Calculated properties

[rev-vdW-DF2//r2SCAN+rVV10] ClF₃ on an amorphous InGaZnO₄ film surface with [OH] = 6.9 nm⁻², coverage 0.86 per nm², reacted: split into OF2Cl (with O from the surface, on In) and F (on In), 1 Cl-F bond opened (remark: not checked against measurements; one small patch, and a learned potential made the glass; the surface is metastable, as it has a lower form; other products may be lower): reactive adsorption energy from the gas (negative if exothermic) = -2.21 eV